Task: estimate the r2SCAN+U+rVV10 result for sodium sulfite [P-3, No. 147].
Answer: shear modulus μ 25 GPa and elastic modulus (E) 64 GPa

Task: estimate the r2SCAN, for the best-conducting or the mean polarisation result for Al3CuNb2 [P4_332, No. 212] (remark: above a zero of ε1 at 0.75 eV that is too damped to count).
Answer: lowest plasmon energy ħω_p (highest-conductivity or averaged polarization) 18.30 eV